Computed values

compound, symmetry, method, remark, energy relative to the composition-weighted average of Zr2O and Hf2O in their P42/mnm forms [meV atom⁻¹]
Hf3ZrO2, Imma, r2SCAN+D3(BJ)-ATM, doubtful: the cell and its end members may not have kept one structure, 1.030